ThFe (Cmcm, #63); r2SCAN; magnetization μ_0M (r2SCAN) 0.00 T
LaAgRuO4 (P1, #1); r2SCAN+U; maximum local moment m_max 1.54 μ_B; spontaneous magnetization 0.02 T; abs(P(E_F)) 20 %
YFe3 (R-3m), (10-11) surface; r2SCAN; E_vac − E_F 3.05 eV
CoMnO3(OH) (Pc, #7); r2SCAN+rVV10; formation enthalpy -1.60 eV per atom
Zr2TiN4 (P4_122, #91); r2SCAN; computed smallest valence-to-conduction band separation at the same k-point 0.65 eV
Ta5VBi2 (I4/mcm); r2SCAN+rVV10; magnetic moment 0.00 μ_B/atom
Cu3MoO6 (P-1, #2); r2SCAN; D_calc 5.43 g/cm^3; energy relative to the most stable decomposition products 33 meV/atom; energy of cohesion 4.70 eV per atom
TiNb3B8 (P6/mmm, #191); r2SCAN; atomic volume 9.1 Å^3/atom
Rh3F4 (P-1, #2); r2SCAN; atomic volume 12.3 Å^3/atom
Ag4(SeO3)Se (P213), no spin; HSE06; computed smallest valence-to-conduction band separation at the same k-point 1.31 eV; D_calc 6.40 g/cm^3
Ca2La2O5 (P21/c); r2SCAN; atomic volume 16.0 Å^3/atom
BiPtO4 (P2, #3); r2SCAN+rVV10 (remark: the magnetic order is undecided); maximum local moment m_max 0.16 μ_B; spontaneous magnetization 0.00 T; abs(P(E_F)) 0.00 %; min(E_non-FM) − E_FM -2 meV per magnetic atom